Calculated properties

## bare β-Ga2O3(010), ordered monolayer of the carboxylic acid C9H18O2 (R-COOH → RCOO* + H*, R = octyl, H* on a surface anion), 2.91 molecules per nm², 2 per cell
rev-vdW-DF2 results
n(gauche) for the tail bonds: 0 per cell
average number of bonds to the surface: 2 per molecule
mean d(O_mol–Ga_surf): 2.02 Å

## reaction Rh(EtCp)(cod)* → Rh(cod)* + (EtCp)* on Rh(211), cod: 1,5-cyclooctadiene
harmonic transition-state theory on r2SCAN+rVV10//rev-vdW-DF2 results
remark: the same calculation in rev-vdW-DF2 missed its lab check on barriers; an adsorbate's ring lies on the surface, and has nearly left its metal; the barrier may be far too high, as the path may not begin at the reactant's lowest pose; the slab's lower magnetic state isn't used
log10(k_f/s⁻¹) at 200 °C: 8.2
log10(k_f/s⁻¹) at 300 °C: 9.1
log10(k_f/s⁻¹) at 400 °C: 9.7

## c-boron phosphide, manganese-on-boron substitution
DFT-r2SCAN results
remark: this charge state isn't settled
distance between Mn and its nearest neighbor P in the +1 charge state: 2.19 Å
displacement of Mn from the lattice site in charge state +1: 0.03 Å

## tetragonal ZrSiO4 (zirconium silicate) in I4_1/amd, boron-on-silicon substitution
DFT-r2SCAN results
distance between B and its nearest neighbor O in the 0 charge state: 1.46 Å
displacement of B from the lattice site in charge state 0: 0.15 Å

## thermal ALD of Mo5Si3 on Si-terminated Mo5Si3(110) from Mo((CH3)3CN)2(N(CH3)2)2, then Si2H6, doses: 10 Pa for 2 s then 100 Pa for 10 s, with 5 s purges
a mean-field microkinetic model on RPBE//rev-vdW-DF2 (worse than guessing on published processes) results
remark: this model missed its lab check; growth from the precursor alone may be false; the model has no sink for the precursor's carbon, so any that stays limits growth; saturation is unsure, as dense layers rebuild the surface; no growth of Mo5Si3; that may be false, as this functional puts deposition too far uphill
net per-cycle Mo growth at 100 °C: 0.00 atoms/nm²
net per-cycle Si growth at 100 °C: 0.00 atoms/nm²
net per-cycle Mo growth at 200 °C: 0.00 atoms/nm²
net per-cycle Si growth at 200 °C: 0.00 atoms/nm²
net per-cycle Mo growth at 300 °C: 0.00 atoms/nm²
net per-cycle Si growth at 300 °C: 0.00 atoms/nm²

## amorphous Ga-Zn mixed oxide with a molar Ga-to-Zn ratio of 5:1, O atom (bonded to 2 Ga and 1 Zn; 3.70 Å from the defect) at interstitial H (charge +1; as a hydroxyl; nearest metals Ga at 2.4 Å, Zn at 2.5 Å, Zn at 2.5 Å, Ga at 2.6 Å and Ga at 2.8 Å)
LAK on r2SCAN geometries results
remark: such values missed their lab check; a learned potential made the glass
C_Q(¹⁷O): 4.81 MHz

## KNbO3 perovskite, (111) film at -2% biaxial strain, space group R3m, pseudocubic axes a ≤ b ≤ c
PBEsol on r2SCAN+rVV10 geometries results
remark: not checked against measurements
mean Born dynamical charge of oxygen in the a direction: -3.15 e
⟨Z*_bb⟩ of O: -3.15 e
average c-axis Born charge of oxygen: -3.15 e

## hexagonal TaB2 (tantalum diboride) in P6/mmm, vacancy-assisted magnesium migration, on Ta's site, paired with a vacancy of Ta
PBEsol on r2SCAN geometries results
remark: not checked against measurements; a structure wasn't relaxed in its final electronic state; activation energies built on it missed their lab check
migration barrier within the (001) plane: 6.74 eV
upper-bound activation energy for migration in three dimensions: 8.99 eV
maximum saddle-point energy of the dopant-moving jumps, with the lowest dopant–vacancy pair as zero: 3.00 eV

## β-silicon nitride in P6_3/m, pair made of a carbon-on-silicon substitution and a hafnium-on-silicon substitution, net spin 0 μB at charge -2 and 1 μB at charge -3
DFT-HSE06 results
remark: it has rearranged away from the named sites
mass-weighted structural difference ΔQ = (Σ m_i ΔR_i²)^½ between charge states -2 and -3: 1.26 amu^½ Å
largest shift in atomic position between the relaxed -2 and -3 charge states: 0.14 Å

## aqueous-phase hydrolysis of the Ta-O linkage by water in the TaO(OH)2-OTaO(OH)2 cluster representing Ta2O5, 2 further explicit waters, in pure water, hydrolysis
ωB97M-V/C-PCM//B3LYP-D4 results
remark: this method missed its lab check; includes the metal's uptake of water; the metal may hold too few waters; forms with a further bridge, which can be much lower, were left out
Gibbs free energy of the reactant complex relative to the separated reactants at 25 °C: -106.4 kJ/mol
relative free energy of the product complex (PC) at 25 °C, with the sum of the isolated reactants set to zero: -34.4 kJ/mol

## PtCl2(CO)2 adsorbed on Si-terminated PtSi(011) (axes b < a < c) precovered with 3.8 N(CH3)2 per nm², 1.58 nm² cell
optB88-vdW//rev-vdW-DF2 results
remark: the same calculation in rev-vdW-DF2 missed its lab check on clean surfaces; an adsorbed state may be short-lived; it may split as it lands
adsorption energy, with more negative values meaning stronger binding: -1.05 eV

## monoclinic hafnium oxide in P2_1/c, pair made of a tungsten-on-hafnium substitution and an oxygen interstitial, charge -1, spin 1/2, about C1 symmetry, nucleus: Hf with 7 O at 2.03 to 2.32 Å, 3.4 Å from the atom with the most spin, mean of 2 alike
DD-PBE0 on HSE06 geometries results
remark: hardly checked against measurements for such a metal; the isotropic part lacks core polarization
Hf-177 isotropic HFCC: 11.0 MHz
axial part (A∥ − A_iso)/2 of the ¹⁷⁷Hf hyperfine tensor: 0.50 MHz

## tetragonal Al3Hf in I4/mmm, freestanding (101) thin film (t = 0.81 nm), D022 structure, 9 atomic layers, both faces Al-terminated and cut 0.90 Å above the next Al layer
RPBE on rescaled r2SCAN geometries results
remark: partly reconstructed from the ideal cut
electronic density of states at the Fermi energy, N(E_F): 0.220 states/(eV atom)

## lone Au adatom at a step of Ta(110) whose edge runs along a close-packed row
r2SCAN+rVV10 results
remark: this method missed its lab check on barriers; the program warned about an electronic state; the slab's magnetism may be an artefact
terrace migration energy for hopping, upper terrace: 0.431 eV
E_hop for descent over the step (from the upper edge): 0.452 eV
step-edge (Ehrlich–Schwoebel) barrier for interlayer hopping, descent saddle minus terrace saddle: 0.213 eV
E_ex for descent of the step (from the upper edge): 0.945 eV
E_ES (exchange), descent saddle relative to terrace saddle: 0.706 eV

## substitutional F on the O site in amorphous In-Ga-O (In:Ga = 1:2), at an O site originally bonded to Ga at 1.88 Å, Ga at 1.94 Å, Ga at 2.03 Å, Ga at 2.07 Å
DD-PBE0 results
remark: a learned potential made the glass; not checked against measurements; one site in one model
Fermi level, counted upwards from the conduction band minimum, at which the ion takes two electrons and parts into a neutral O vacancy and a distant ion (charge +1): -0.06 eV

## reaction AlH(Me-amd)* → Al(Me-amd)* + H* on Al/Cu-terminated η2-CuAl(001) (axes b < c < a), Me-amd: N,N'-dimethylacetamidinate
harmonic transition-state theory on r2SCAN+rVV10//rev-vdW-DF2 results
remark: the same calculation in rev-vdW-DF2 missed its lab check on barriers; the barrier may be too low, as DFT didn't follow the whole path
log10(k_f/s⁻¹) at 200 °C: 0.9
log10(k_f/s⁻¹) at 300 °C: 3.4
log10(k_f/s⁻¹) at 400 °C: 5.1
log10 of the reverse rate coefficient in s⁻¹ per surface site at 300 °C, for unit coverages of the reacting species: 10.7